| Compound | Space group | Functional | Result |
|---|---|---|---|
| AcCoF6 | #12 | hybrid DFT (HSE06) | largest magnitude of the magnetisation integrated over one Co-centred atomic sphere 3.18 μ_B; largest magnitude of the magnetisation integrated over one F-centred atomic sphere 0.13 μ_B |
| Heusler Ru2MnSi | - | DFT (r2SCAN) | bulk elastic modulus 258 GPa |